DFT results

Calculations on an In atom (bonded to 5 O; 3.46 Å from the defect) at an O vacancy (charge +2; the missing O was bonded to 3 In and 1 Ga; nearest metals Ga at 2.0 Å, In at 2.3 Å, In at 2.4 Å, In at 2.9 Å and In at 3.5 Å) in a-In–Ga–Zn–O with cation ratio In:Ga:Zn = 10:1:1 with LAK on r2SCAN geometries (remark: such values missed their lab check, which had only other elements; a learned potential made the glass; includes a lasting rearrangement of the glass) yield a ¹¹⁵In nuclear quadrupole coupling constant (C_Q) of -207 MHz.

Calculations on an In atom (bonded to 5 O at 2.08 to 2.15 Å) in amorphous In-Ga-O with In:Ga = 2:1 (defect-free, melt-quenched sample 8) with r2SCAN with semicore states (remark: such values missed their lab check, which had only other elements; a learned potential made the glass) yield a ¹¹⁵In nuclear quadrupole coupling constant (C_Q) of 236 MHz.

With LAK on r2SCAN geometries, we obtain for an In atom (with a share of the trapped electrons; neighbours O at 2.16, 2.19 and 2.28 Å; nearest metal In at 2.95 Å; 2.47 Å from the defect) at interstitial H (charge -1; as a hydroxyl; nearest metals Zn at 2.4 Å, In at 2.5 Å, In at 2.5 Å, Ga at 2.7 Å and Ga at 2.7 Å) in a-In–Ga–Zn–O with cation ratio In:Ga:Zn = 2:3:1 (remark: such values missed their lab check, which had only other elements; a learned potential made the glass; metals trap two of the electrons, and in HSE06 such forms are almost never as stable as charge +1) a ¹¹⁵In nuclear quadrupole coupling constant (C_Q) of -329 MHz and an electric field gradient asymmetry parameter of 0.56.

Calculations on an In atom (bonded to 5 O; to 6 O without the defect; 2.88 Å from the defect) at interstitial H (charge -1; as H on metal; nearest metals In at 1.8 Å, In at 1.9 Å, In at 2.9 Å, In at 3.2 Å and In at 3.3 Å) in amorphous In-Ga-O with In:Ga = 3:1 with LAK on r2SCAN geometries (remark: such values missed their lab check, which had only other elements; a learned potential made the glass; usually not the lowest form at this charge) yield a ¹¹⁵In nuclear quadrupole coupling constant (C_Q) of -197 MHz.